{"formula": "KZnAs", "sg": "P63/mmc", "xc": "r2SCAN+rVV10", "wavenumber of the softest optical phonon [cm⁻¹]": 51, "maximum phonon frequency ω_max at Γ (with NAC) [cm⁻¹]": 272, "ν(K) for oscillation in unison with its own images [cm⁻¹]": 115.5}